{"compound": "orthorhombic Rh2Cu7", "space_group": "#69", "method": "r²SCAN", "remark": "without LO-TO splitting", "highest zone-center phonon [cm-1]": 238}